Computed values

Hf-Ru-Sn compound Hf5Ru6Sn in Immm; LAK (remark: doubtful: it includes the strain energy of another functional's geometry); E_f: -0.9 eV atom⁻¹
Cs3InBr4 (cesium indium bromide) in I4/mmm; r2SCAN-L; E_f: -1.7 eV atom⁻¹
La4Pt6ZnHgSn8 in I-42m; SCAN (remark: doubtful: it includes the strain energy of another functional's geometry); E_f: -1.0 eV atom⁻¹
plutonium(III) oxyfluoride (PuOF) in P4/nmm; r²SCAN (remark: doubtful: it includes the strain energy of another functional's geometry); E_f: -3.9 eV atom⁻¹
V-W-Rh compound VW3Rh8 in C2/m; PBEsol (remark: doubtful: it relaxed to a cell whose proportions differ from the given one's by over 8%); E_f: -0.2 eV atom⁻¹
Zr3PtPd2Al3 in P-62m; WC (remark: doubtful: it includes the strain energy of another functional's geometry); E_f: -0.9 eV atom⁻¹
SrCaYO3 (strontium calcium yttrium oxide) in C2/m; PBEsol; E_f: -2.9 eV atom⁻¹
Nb2Se3 (niobium selenide) in P3m1; r²SCAN (remark: doubtful: it includes the strain energy of another functional's geometry); E_f: -0.9 eV atom⁻¹
LaCoC2 (lanthanum cobalt carbide) in Cc; WC (remark: doubtful: it includes the strain energy of another functional's geometry); E_f: -0.3 eV atom⁻¹
In5PAs4 in I4/mmm; HSE06 (remark: doubtful: it includes the strain energy of another functional's geometry); E_f: -0.1 eV atom⁻¹
SrCaScAgTe4 in P2/m; WC (remark: doubtful: it includes the strain energy of another functional's geometry); E_f: -1.2 eV atom⁻¹
Hf-Co-In compound Hf2Co2In in P4/mbm; HSE06 (remark: doubtful: it includes the strain energy of another functional's geometry); E_f: -0.2 eV atom⁻¹
PBr5 in Pbcm; MS0 (remark: doubtful: it includes the strain energy of another functional's geometry); E_f: -0.4 eV atom⁻¹; vs lab value: formation enthalpy = -269.9 kJ/mol (298.15 K)
HfLiAu3Hg in Cm; vdW-DF-cx (remark: doubtful: it includes the strain energy of another functional's geometry); E_f: -0.3 eV atom⁻¹
In2GaAlO6 in R-3; HSE06; E_f: -2.0 eV atom⁻¹
TaIr in P4/mmm; r²SCAN; E_f: -0.6 eV atom⁻¹
Li5RuO4 (lithium ruthenium oxide) in C2/m; r²SCAN; E_f: -1.9 eV atom⁻¹
Ta2NbSi2 in P4/mbm; r2SCAN+rVV10 (remark: doubtful: it includes the strain energy of another functional's geometry); E_f: -0.6 eV atom⁻¹
Y3GaO (yttrium gallium oxide) in Cmcm; MACE-MPA-0 (machine-learned potential); E_f: -1.5 eV atom⁻¹
TiSn2TaS8 (titanium tin tantalum sulfide) in P2/m, sheet, 1 layer; rVV10; E_f: -0.8 eV atom⁻¹
Hf3ScGe4Sb4 in I4mm; TM (remark: doubtful: it includes the strain energy of another functional's geometry); E_f: -0.6 eV atom⁻¹
Si5Ge3N16 in P-1; PET-OMat-S (machine-learned potential); E_f: -0.2 eV atom⁻¹
Ta-Sn compound TaSn in P213; r2SCAN+SOC; E_f: 0.0 eV atom⁻¹
Y4InS3 (yttrium indium sulfide) in I4/mmm; MS0; E_f: -1.7 eV atom⁻¹
NaLiPbGeCl6 in R3; PBEsol; E_f: -1.3 eV atom⁻¹
KInTe2 (potassium indium telluride) in I-42d; PBEsol; E_f: -0.6 eV atom⁻¹
Na6CrFeSi2C2O14 in Pm; AM05 (remark: not the ground state; doubtful: it includes the strain energy of another functional's geometry); E_f: -1.9 eV atom⁻¹
Ni5Ga2Sb (nickel gallium antimonide) in I4/mmm; HSE06 (remark: doubtful: it includes the strain energy of another functional's geometry); E_f: -0.3 eV atom⁻¹
Fe-Co-Al compound Fe5CoAl6 in Cmmm; PET-OMat-S (machine-learned potential); E_f: -0.4 eV atom⁻¹
Nb2MnSi2 (niobium manganese silicide) in P4/mbm; r2SCAN+rVV10 (remark: not the ground state; doubtful: it includes the strain energy of another functional's geometry); E_f: -0.6 eV atom⁻¹
HfSeTe in Cm, sheet, 1 layer; vdW-DF-cx (remark: doubtful: it includes the strain energy of another functional's geometry); E_f: -1.0 eV atom⁻¹
Rb2HgGeSe4 in I-42m; r2SCAN+D3(BJ)+SOC (remark: doubtful: it includes the strain energy of another functional's geometry); E_f: -0.9 eV atom⁻¹